DFT results

Crystal	Symmetry	Method	Remark	Energy of mixing from Pb2TeSe and Pb2TeS in the Pmmm structure [meV/atom]
Pb6Te3SeS2	Pmmm, #47	r2SCAN+rVV10	doubtful: the cell and its end members may not have kept one structure	7.39
Pb6Te3Se2S	Pmm2, #25	HISS	doubtful: the cell and its end members may not have kept one structure	2.125